Calculated properties

formula	symmetry	system	theory	remark	result
BeCdSn$_{2}$Bi$_{4}$	I$\bar{4}$	-	r²SCAN	-	N(E) within ~0.2 eV of E$_{F}$ 0.067 states/eV per atom
Ga$_{2}$Al$_{2}$N$_{3}$P	Cmm2	-	PBEsol	-	heat of formation -0.66 eV atom⁻¹
NbZr$_{3}$C$_{4}$	Pmmm	-	MACE-MPA-0 (machine-learned potential)	-	bulk modulus 291 GPa
Zn$_{3}$AgCu$_{2}$	P4/mmm	-	PET-OMAD-S (machine-learned potential)	-	single-crystal elastic constant C44 77.70 GPa; isotropic Poisson ratio (VRH) 0.383; longitudinal wave velocity of the polycrystalline aggregate 4.165 km s⁻¹; S-wave velocity of the polycrystalline material 1.812 km s⁻¹; Debye temperature from elastic constants 257.4 K
GaAl$_{2}$BP$_{4}$	Amm2	-	PBEsol	-	calculated minimum direct energy gap 0.805 eV
L21 MnCo$_{2}$Al	-	(111) biaxial strain, ε$_{∥}$ = +2.4%, ε$_{⊥}$ = 0	r²SCAN+rVV10	-	N(E) within ~0.2 eV of E$_{F}$ 0.684 states/eV per atom; Fermi velocity averaged over the Fermi surface 1.898 10⁵ m/s; spin polarisation near the Fermi level 8.26 %; largest atomic spin magnetic moment 3.001 Bohr magnetons; E$_{strained}$ − E$_{unstrained}$ 19.74 meV/atom; average in-plane normal stress (+ tensile, − compressive) 10.68 GPa
ordered InP$_{0.6}$Sb$_{0.4}$	I$\bar{4}$m2	-	PBEsol	-	single-crystal elastic constant C44 32.75 GPa; isotropic Poisson ratio (VRH) 0.300; empirical-model Hv 3.849 GPa; longitudinal wave velocity of the polycrystalline aggregate 4.122 km s⁻¹; S-wave velocity of the polycrystalline material 2.204 km s⁻¹; Debye temperature from elastic constants 239.1 K
ordered Hf$_{0.25}$Zr$_{0.75}$O$_{2}$	Pmm2	-	PBEsol	-	calculated bandgap 4.31 eV
Nb$_{4}$Ir	I4/m	-	PBEsol+DMFT	-	largest long-lived d-shell local moment in the paramagnetic state 0.044 Bohr magnetons; largest instantaneous d-shell moment m$_{inst}$ 1.726 Bohr magnetons; mass enhancement m*/m 1.083
Al$_{3}$BP$_{3}$As	Pmm2	under biaxial strain of -0.75% in the (001) plane	PBEsol	without LO-TO splitting	highest phonon wavenumber at q = 0 (without LO–TO splitting) 648 cm⁻¹
Sr3SSe2	P-3m1	+1% uniaxial strain along [1-100]	PET-MAD-S 1.6 (machine-learned potential)	without LO-TO splitting	highest phonon wavenumber at q = 0 (without LO–TO splitting) 242 cm⁻¹
Mn$_{8}$C$_{3}$N	C2/m	-	PET-OMat-S (machine-learned potential)	-	bulk modulus 147 GPa
ZnCd3Te4	Pmm2	-	AM05	-	heat of formation -0.32 eV atom⁻¹
Ti	P6/mmm	-0.75% uniaxial strain parallel to [0001]	LDA	-	wavenumber of the lowest-lying optical phonon at the Brillouin zone centre (negative if imaginary) 139.3 cm⁻¹
ordered Ga$_{0.75}$Al$_{0.25}$Sb	Amm2	+1.2% uniaxial strain parallel to [001]	PBEsol	doubtful: the gap is so narrow that the bands may be crossed or inverted	calculated bandgap 0.12 eV
Ga$_{2}$S$_{3}$	R$\bar{3}$c	with the lattice vectors of Sc$_{2}$S$_{3}$	r²SCAN	doubtful	average nearest-neighbor distance 2.507 Å
ScPtCo$_{4}$	F$\bar{4}$3m	-	r²SCAN+rVV10	-	N(E) within ~0.2 eV of E$_{F}$ 0.954 states/eV per atom; spin polarisation near the Fermi level -72.96 %; largest atomic spin magnetic moment 1.880 Bohr magnetons
Fr$_{2}$NaAlF$_{6}$	Fm$\bar{3}$m	-	PET-MAD-S 1.6 (machine-learned potential)	-	single-crystal elastic constant C11 16.88 GPa; single-crystal elastic constant C12 47.97 GPa; single-crystal elastic constant C44 15.11 GPa
Li$_{2}$MgHgBi$_{2}$	P$\bar{4}$m2	-	PET-OMAD-S (machine-learned potential)	-	bulk modulus 35 GPa
LaRhGa$_{3}$	I4mm	-	PBEsol	-	wavenumber of the lowest-lying optical phonon at the Brillouin zone centre (negative if imaginary) 66.81 cm⁻¹
TaAuCo	P6$_{3}$/mmc	-	MACE-MPA-0 (machine-learned potential)	-	wavenumber of the lowest-lying optical phonon at the Brillouin zone centre (negative if imaginary) 50.67 cm⁻¹
Hf$_{2}$TiTe$_{6}$	P$\bar{3}$m1	under biaxial strain of -2% in the (0001) plane	vdW-DF2	-	N(E) within ~0.2 eV of E$_{F}$ 0.362 states/eV per atom
Cs$_{2}$VMnF$_{6}$	Fm$\bar{3}$m	-	HSE06	-	calculated bandgap 4.09 eV
KAg$_{2}$BiCl$_{6}$	R$\bar{3}$	-	r²SCAN	-	CBM effective mass 1.01 m_0
ordered Ga$_{0.5}$In$_{0.5}$As	R$\bar{3}$m	-	SOGGA	-	average volume per atom 20.3 Å^3/atom
NbZr$_{2}$C	Cmcm	under biaxial strain of +1% in the (010) plane	PBEsol	-	wavenumber of the lowest-lying optical phonon at the Brillouin zone centre (negative if imaginary) 48.70 cm⁻¹
Ba$_{2}$ZrHfO$_{6}$	Fm$\bar{3}$m	-	DD-RSH-CAM+SOC	-	calculated minimum direct energy gap 6.121 eV
HfCu3S4	P-43m	-	r²SCAN	doubtful	bulk resistivity at room temperature 141.3 μΩ cm
Ga$_{2}$AlP$_{2}$As	Cm	uniaxial ε_[100] = +1.6%, ε$_{⊥}$ = 0	PBEsol	-	E$_{strained}$ − E$_{unstrained}$ 2.495 meV/atom; uniaxial tensile stress (negative in compression) 2.352 GPa
K2ThCu2S4	C2/m	-	HISS	-	wavenumber of the lowest-lying optical phonon at the Brillouin zone centre (negative if imaginary) 71.81 cm⁻¹
InGa$_{2}$AlAs$_{4}$	P$\bar{4}$2m	-	PET-MAD-S 1.6 (machine-learned potential)	-	average volume per atom 24.2 Å^3/atom
MgLaIrGe$_{2}$	I$\bar{4}$m2	-	LDA	-	heat of formation -0.70 eV atom⁻¹